DFT results

With r²SCAN, we obtain for an O atom (bonded to 3 In; 2.99 Å from the defect) at an O vacancy holding one H (charge -1; as H on metal; the missing O was bonded to 2 In and 1 Ga; nearest metals In at 1.9 Å, In at 2.0 Å, Ga at 2.8 Å, In at 3.4 Å and In at 3.4 Å) in amorphous In-Ga-O with In:Ga = 2:1 (remark: such values missed their lab check; a learned potential made the glass; it may ionize in a larger cell; metals trap two of the electrons, and in HSE06 such forms are almost never as stable as charge +1; includes a lasting rearrangement of the glass) a C_Q (e²qQ/h) of ¹⁷O of 2.18 MHz and an electric-field-gradient (EFG) asymmetry η of 0.79.

Calculations on the reaction GeH2(g) → GeH2* (addition to dangling bonds; the Ge atom bridges the two sites) at the two atoms of one dimer (bare Ge and bare Ge) on otherwise Cl-saturated Ge(001)(2×1) (periodic surface cell, 2.56 nm²) with RPBE//r²SCAN+rVV10 (remark: not checked against measurements) yield an E_rxn (product vs. separated reactants) of -1.73 eV.

With harmonic transition-state theory on r²SCAN+rVV10//rev-vdW-DF2, we obtain for the reaction Ir(acac)3* → Ir(CH3C(O)CC(CH3)O)(acac)2* + H* on Ir(211) precovered with 5.5 CH3 per nm² (1.82 nm² cell, acac: acetylacetonate) (remark: the same calculation in rev-vdW-DF2 missed its lab check on clean surfaces' barriers; any barrier to entering the layer is left out; may be too fast, as any rise to the separated fragments isn't counted) a log10 of the reactive sticking coefficient at 300 °C, neglecting site blocking by the layer of -1.6.

With RPBE on r²SCAN geometries, we obtain for a Zn atom occupying a Nb lattice site in niobium nitride (P6̄m2) (remark: not checked against measurements) a Zn impurity formation energy, referenced to bulk Zn and bulk Nb of 3.86 eV.

Calculations on an O atom (bonded to 4 Zn; 3.98 Å from the defect) at an O vacancy holding two H (charge +2; as one H on metal and a hydroxyl; the missing O was bonded to 1 Ga and 3 Zn; nearest metals Ga at 1.8 Å, Zn at 1.9 Å, Zn at 2.5 Å, Ga at 3.2 Å and Zn at 3.2 Å) in amorphous Ga-Zn-O with Ga:Zn = 1:5 with HSE06 on r²SCAN geometries (remark: such values missed their lab check; a learned potential made the glass; the sign means little, as η is near 1) yield a C_Q (e²qQ/h) of ¹⁷O of -0.64 MHz.

Calculations on an O atom (of a hydroxyl; neighbours Zn at 2.06 Å (which has 4 O), Zn at 2.15 Å (4 O), In at 2.25 Å (6 O); H at 0.973 Å; 0.97 Å from the defect) at interstitial H (charge +1; as a hydroxyl; nearest metals Zn at 2.4 Å, Zn at 2.5 Å, In at 2.6 Å, Ga at 2.6 Å and Ga at 2.8 Å) in amorphous indium gallium zinc oxide with an atomic ratio of In:Ga:Zn = 4:1:1 with r²SCAN with a full core hole (remark: such values missed their lab check; a learned potential made the glass) yield an O K-edge XAS onset shift vs. the same atom in the defect-free structure of 2.29 eV and a shift in the center of gravity of the O K-edge absorption relative to the same atom without the defect of 0.63 eV.

Calculations on the Al–Mg complex (Al_Ga–Mg_Ga) in gallium nitride (charge 0, spin 1/2, about C1 symmetry, nucleus: Ga with 4 N at 1.91 to 1.96 Å, 5.0 Å from the atom with the most spin) with HSE (remark: may not be the lowest state of this charge; not fully relaxed; the cell is far too small for this state) yield a ⁶⁹Ga quadrupole coupling constant of -10.8 MHz, an EFG asymmetry (Vxx − Vyy)/Vzz of 0.31, a Voronoi spin population of the atom of -0.001 electrons, a s contribution to the site's PAW-sphere spin magnetisation of -0.002 electrons and a d contribution to the site's PAW-sphere spin magnetisation of 0.003 electrons.

With HSE06 + one-dimensional multiphonon theory, we obtain for the C–Sn complex (C_O–Sn_Hf) in m-hafnium oxide (O site, CN = 4 (Hf), d_avg = 2.20 Å, M = 1 μB (q = -1), 0 μB (q = -2)) (remark: one charge is never the lowest (negative U); such values missed their lab check badly, and real capture can be far faster) a direct MPE electron capture cross section at 300 K (initial charge -1) of 4.3e-24 cm², a direct MPE electron capture cross section at 450 K (initial charge -1) of 1.2e-22 cm², a direct multiphonon electron capture coefficient at 300 K for the defect in charge state -1 of 4e-17 cm³/s and an Ea of the electron capture cross section around 300 K, defect initially in charge state -1 of 0.20 eV.